Simulation summary

Zr2(CN2)N2 [P21/c], (111) surface
functional: DFT (r2SCAN)
ionization potential: 6.1 eV

Ag2CdSiS4 [Pmn21]
functional: r²SCAN+rVV10
bulk modulus B: 64 GPa